First-principles data

Crystal	Symmetry	Theory	Result
ordered Hf0.5Zr0.5Si2C3	Cm	GLLB-SC	hole mass (harmonic mean over directions) 0.936 m_e
ordered BiSb2O4Br0.5Cl0.5	I4/mmm	hybrid DFT (HSE06)	hole mass (harmonic mean over directions) 0.727 m_e
PbCdSnS3	P3m1	r²SCAN+rVV10	hole mass (harmonic mean over directions) 0.450 m_e
Cs2NiCl5	I4mm	DFT (r2SCAN)	hole mass (harmonic mean over directions) 1.877 m_e; largest spin moment on one atom 0.851 μB